Task: estimate the CCSD(T)//ωB97X-D3(BJ) result for the gas-phase ion-pair formation e⁻ + NH3 → NH2⁺ + H⁻ + e⁻ (remark: not checked against measurements).
Answer: thermodynamic threshold energy at 0 K 14.94 eV

Q: What does HSE06+rVV10 on r²SCAN+rVV10 geometries give for one Mn atom on free-standing pristine monolayer 1T-PtSe2 (where it lands, in a periodic sheet of 48 atoms)?
A: The HOMO energy relative to the vacuum level on the atom's side is -5.09 eV and the lowest unoccupied molecular orbital (LUMO) energy with respect to the vacuum on the atom's side of the sheet is -4.22 eV.

Task: estimate the r²SCAN ΔSCF result for the O atom (of those within 4 Å) whose 1s level changes most at an O vacancy holding two H (charge 0) in a-InGaZnO4 at a low density of 4.75 g/cm³ (remark: not checked against measurements; a learned potential made the glass).
Answer: O 1s core-level shift (CLS) averaged over 8 sites and referenced to the mean O binding energy in the defect-free film -0.06 eV, O 1s chemical shift with respect to the average O 1s binding energy in the defect-free film, lowest of 8 sites -0.56 eV, O 1s core-level shift (CLS) from the mean O 1s BE of the defect-free film, maximum across 8 sites 0.62 eV and 1σ spread of the O 1s core-level binding-energy shift over 8 sites 0.36 eV

Task: estimate the r²SCAN+rVV10 result for the reaction Ru(dmbd)(CO)3 → Ru(dmbd)(CO)2* + CO* (Ru(dmbd)(CO)3 = tricarbonyl(2,3-dimethylbutadiene)ruthenium) on clean (111) surface of platinum (A = 1.07 nm² per cell) (remark: not checked against measurements; its electronic state is in doubt).
Answer: ΔE_rxn (separated reactants → adsorbed products, surface annealed) -4.29 eV

Task: estimate the DFT (r2SCAN) result for Zr on the Ga site in wurtzite gallium nitride (charge +1, atom: Ga with 4 N at 1.93 to 1.97 Å, 3.3 Å from the defect).
Answer: ground-state partial charge on gallium from Bader analysis 1.61 e and Bader charge difference Δq of Ga (defective minus pristine crystal) 0.00 e

Task: estimate the DFT (r2SCAN) result for the O-site F dopant in amorphous InGaZnO (In/Ga/Zn = 3/1/1) (Fermi level at Ec, μ referenced to ½E[F2] and ½E[O2]) (remark: a learned potential made the glass; not checked against measurements; some sites trap no further electrons).
Answer: root-mean-square deviation of the formation energy from its site average, charge +1 0.34 eV

Task: estimate the optB88-vdW//rev-vdW-DF2 result for H2 adsorbed on Cu(111) (remark: the same calculation in rev-vdW-DF2 missed its lab check).
Answer: adsorption energy ΔE_ads (exothermic negative) -0.05 eV

Q: What does r²SCAN+rVV10 give for wurtzite AlN with 8.33% Lu on the cation sublattice (film orientation (0001), -3% biaxial strain, Al44Lu4N48 simulation cell, one quasi-random structure)?
A: The mean BEC of Al perpendicular to c is 2.55 e, the mean Z*zz of Al (z ∥ c) is 2.68 e, the mean BEC of Lu perpendicular to c is 2.87 e, the mean Z*zz of Lu (z ∥ c) is 2.98 e, the mean BEC of N perpendicular to c is -2.58 e and the mean Z*zz of N (z ∥ c) is -2.71 e.

Q: What does harmonic transition-state theory on rev-vdW-DF2 give for scission of surface-bound CCCC into surface-bound CCC and a carbon adatom on the Si termination of TaSi2(10-12) (remark: this method missed its lab check on barriers; the surface itself rearranges; a lower minimum than the products' lies just after the saddle)?
A: The log10(k_rev/s⁻¹) at 300 °C, per site at unit coverages is 2.9.

Task: estimate the PBE0-D3(BJ) result for the gas-phase reaction Ni(MeCp)2 → Ni(MeCp) + MeCp (remark: not checked against measurements).
Answer: bond dissociation enthalpy (BDE) at 298 K 340.4 kJ/mol and reaction entropy ΔSr (298 K, 1 bar) 193 J/(mol K)

Task: estimate the rev-vdW-DF2 result for SiClN(C(CH3)(NCH(CH3)2))(CH(CH3)2) adsorbed on the Si termination of NiSi2(111).
Answer: d(Si–Cl) in the adsorbate 2.10 Å

Q: What does rev-vdW-DF2 give for adsorbed AlFI2 on the Al-terminated γ-TiAl(110) surface (remark: this method missed its lab check on binding energies; some starts fell apart, so it may be short-lived)?
A: The adsorption Gibbs free energy ΔG_ads(T, p) at T = 200 °C and p = 10 Pa, harmonic approximation is -0.97 eV, the adsorption Gibbs free energy ΔG_ads(T, p) at T = 300 °C and p = 10 Pa, harmonic approximation is -0.70 eV and the adsorption Gibbs free energy ΔG_ads(T, p) at T = 400 °C and p = 10 Pa, harmonic approximation is -0.43 eV.